At the DFT (r2SCAN) level, MgSc2C (P3m1) (remark: the magnetic order is undecided) shows a largest atomic magnetic moment of 0.22 μB, a saturation magnetisation μ_0M_s of 0.02 T, an absolute DOS spin polarization at EF of 7 % and an energy gain of the FM state over the most stable alternative spin configuration of 0.0 meV per magnetic atom.

According to r2SCAN+rVV10, Li3Ba4ZrSi4 (P-42m) has a shear modulus of elasticity of 19 GPa and a Young's modulus of 48 GPa.

According to r2SCAN+U, Ni9La15O32 (P1) (remark: the magnetic order is undecided) has a largest atomic magnetic moment of 1.64 μB, a saturation magnetisation μ_0M_s of 0.14 T, an absolute DOS spin polarization at EF of 95 % and an energy gain of the FM state over the most stable alternative spin configuration of -21 meV per magnetic atom.

At the DFT (r2SCAN) level, SnPdBa2 (Pmmn) shows an average volume per atom of 35.9 Å³ per atom.

According to DFT (r2SCAN), the (001) surface of YThSi2 (Pmma) (remark: on the Th side of (001), next to Si and Th) has a dissociation barrier of adsorbed N2 (r2SCAN) of 0.11 eV and a final-state energy for N2 dissociation onto adjacent sites (r2SCAN) of -3.32 eV.

At the r2SCAN+rVV10 level, Ta10Te5Se13 (Cm) shows an average volume per atom of 22.4 Å³ per atom.

According to DFT (r2SCAN), the (310) surface of Bi4Ba3O12 (Im-3m) has a surface energy γ of 0.80 J m⁻².

According to DFT (PBEsol), AcNbO4 (P2/c) has a net magnetization of 0.00 Bohr magnetons per atom.

At the DFT (r2SCAN) level, the (10-10) surface of Zn3Ag2SiO6 (P31m) shows a surface energy γ of 0.80 J m⁻².

At the r2SCAN+DMFT at 600 K with a fixed double counting, paramagnetic level, PtNi6Ge (Fm-3m) (double counting: fixed, kelvin: 600) shows a charge gap of the paramagnetic DMFT solution of 0.0 eV.

At the r2SCAN+rVV10 level, the (001) surface of InBa2As2F (I-42d) (remark: perhaps lowered by a distortion) shows a surface energy γ of 0.88 J m⁻².

At the r2SCAN+rVV10 level, Cd(NH3)4C2O4 (P-1) shows a net magnetization of 0.00 Bohr magnetons per atom.

According to r2SCAN+rVV10, the (001) surface of CuBa2O3 (Immm) has an ionization potential (IP) of 2.03 eV.

At the DFT (PBEsol) level, IrCa2Ge3 (P6/mmm) shows a net magnetization of 0.00 Bohr magnetons per atom.

According to r2SCAN+U, Mo3Cs7O13 (P-1) (remark: the magnetic order is undecided) has a largest atomic magnetic moment of 0.92 μB, a saturation magnetisation μ_0M_s of 0.02 T and an energy gain of the FM state over the most stable alternative spin configuration of 0.0 meV per magnetic atom.

According to DFT (r2SCAN), MgSc4Al6O16 (Cm) has a shear modulus of elasticity of 80 GPa and a Young's modulus of 207 GPa.